DFT results

| Crystal | Symmetry | System | Functional | Result |
|---|---|---|---|---|
| UCdPb2O6 | P21/c, monoclinic | holes | r2SCAN + spin-orbit coupling | 300 K Seebeck coefficient when doped to 1e+18 carriers per cubic centimeter 607 μV/K; 300 K Seebeck coefficient when doped to 1e+19 carriers per cubic centimeter 410 μV/K; 300 K Seebeck coefficient when doped to 1e+20 carriers per cubic centimeter 227 μV/K; 300 K Seebeck coefficient when doped to 1e+21 carriers per cubic centimeter 84 μV/K |
| P-phase copper(I) tetrathiomolybdate | - | evaluated at temperature T = 300 K | r2SCAN+rVV10 | phononic part of the thermal conductivity 7.4 W/(m K); monoisotopic lattice thermal conductivity 7.5 W/(m K); phonon thermal conductivity for a grain size of 100 nm 4.9 W/(m K); lattice thermal diffusivity αL 4.3 mm²/s; volumetric heat capacity at constant volume 1.73 MJ/(m³ K); anharmonic linewidth/frequency (heat-capacity-weighted, %) 1.4 |
| Ga2Ta3 | P4/mbm, tetragonal | - | HSE06 + spin-orbit coupling | S (undoped, 300 K) 8 μV/K; S (undoped, 600 K) 15 μV/K; S (undoped, 900 K) 21 μV/K |
| Bi(SO3)F | P21/m | electrons | HSE06 + spin-orbit coupling | 900 K Seebeck coefficient when doped to 1e+18 carriers per cubic centimeter -727 μV/K; 900 K Seebeck coefficient when doped to 1e+19 carriers per cubic centimeter -529 μV/K; 900 K Seebeck coefficient when doped to 1e+20 carriers per cubic centimeter -333 μV/K; 900 K Seebeck coefficient when doped to 1e+21 carriers per cubic centimeter -153 μV/K |